Calculated properties

compound, system, theory, r(Cl-Cl) [Å]
gaseous chlorine (Cl2), "Cl atom (bonded to Cl; one of 2 alike), single molecule in vacuum", r2SCAN+rVV10, 1.99